Computed values

We ran B2GP-PLYP-D3(BJ)//ωB97X-D3(BJ) on the gas-phase ion-pair formation e⁻ + Hf(CF3)(NMe2)3 → Hf(CF3)(NMe2)2⁺ (rearranged) + NMe2⁻ + e⁻ (remark: not checked against measurements) and found that its thermochemical onset at 0 K is 8.06 eV.

We ran CCSD(T)//ωB97X-D3(BJ) on ion-pair production in the gas phase (e + SnCl3(NCO) → SnCl2(NCO)⁺ + Cl⁻ + e) (remark: not checked against measurements) and found that its thermochemical onset at 0 K is 8.70 eV.

We ran PBE0-D3(BJ)//ωB97X-D3(BJ) on the process e⁻ + Mn(OH)(C5H7O2)(g) → Mn(OH)⁺(g) + C5H7O2(g) + 2 e⁻ (acac: acetylacetonato) (remark: not checked against measurements) and found that its thermochemical onset at 0 K is 11.82 eV.

When the gas-phase dissociative electron attachment e⁻ + Ni(OH)(hfac) → Ni(OH) + hfac⁻ (hfac: hexafluoroacetylacetonato) is calculated with r²SCAN-D4//ωB97X-D3(BJ) (remark: not checked against measurements), the thermochemical onset at 0 K is 0.59 eV.

We ran ωB97M-V//ωB97X-D3(BJ) on the gas-phase ion-pair formation e⁻ + Hf(NiPr2)(OMe)3 → Hf(NiPr2)(OMe)2⁺ (rearranged) + OCH3⁻ + e⁻ (remark: not checked against measurements) and found that its thermochemical onset at 0 K is 8.95 eV.

When the gas-phase dissociative ionization e⁻ + Co(CO)(NO)(thf) → Co(CO)(NO) + THF⁺ + 2 e⁻ (thf: tetrahydrofuran) is calculated with B2GP-PLYP-D3(BJ)//ωB97X-D3(BJ) (remark: not checked against measurements), the thermochemical onset at 0 K is 9.90 eV.

When the gas-phase dissociative ionization e⁻ + LaEt2(OH) → LaEt2 + OH⁺ + 2 e⁻ is calculated with CCSD(T)//ωB97X-D3(BJ) (remark: not checked against measurements), the thermochemical onset at 0 K is 18.30 eV.

When the gas-phase dissociative electron attachment e⁻ + TiCl3(dmae) → TiCl3 + dmae⁻ (dmae: 2-dimethylaminoethoxo) is calculated with r²SCAN-D4//ωB97X-D3(BJ) (remark: not checked against measurements), the thermochemical onset at 0 K is 2.83 eV.